bare monoclinic HfO2(-111), ordered monolayer of the phosphonic acid C10H6F17O3P (R-PO(OH)2 → RPO3H* + H*, R = 1H,1H,2H,2H-perfluorodecyl, H* on a surface anion), 3.44 molecules per nm², 3 per cell by rev-vdW-DF2 (remark: this kind of calculation missed its lab check; such tilts were far too large) -> mean tilt of the tails from the surface normal 30 degrees
(101)-oriented α-cristobalite SiO₂ with 4.9 single surface silanol groups per square nanometer, etch step (*O)3SiF + PF3(g) → (*O)2SiF2 + *OPF2 (PF3 breaking the Si-O back bond), simulation box with 1.63 nm² in-plane area by HSE06-D3(BJ)//r2SCAN+rVV10 (remark: r2SCAN+rVV10 missed its lab check on barriers) -> activation barrier (from the adsorbed state) 2.23 eV, transition-state energy (relative to the separated reactants) 1.92 eV, reverse barrier 1.39 eV, overall barrier (largest rise from any state to a later one) 2.23 eV
amorphous InGaZnO4, O atom (bonded to 1 In, 1 Ga and 1 Zn; 2.93 Å from the defect) at an O vacancy holding one H (charge +1; as H on metal; the missing O was bonded to 1 In, 1 Ga and 1 Zn; nearest metals Zn at 1.9 Å, Ga at 2.0 Å, In at 2.2 Å, Ga at 2.6 Å and Ga at 2.9 Å) by r2SCAN (remark: not checked against measurements; a learned potential made the glass; without the cell's charged background, about 0.2 eV higher per unit of positive charge; with the core hole its sign may differ) -> initial-state O 1s binding-energy shift (relative to its element's mean in the defect-free film) -0.21 eV, initial-state O 1s binding-energy shift (relative to the same atom without the defect) 0.12 eV
gas-phase dissociative ionization e⁻ + Ta(NEt)H3 → TaH3⁺ + NEt + 2 e⁻ by B2GP-PLYP-D3(BJ)//ωB97X-D3(BJ) (remark: not checked against measurements) -> thermochemical threshold energy at 0 K 14.59 eV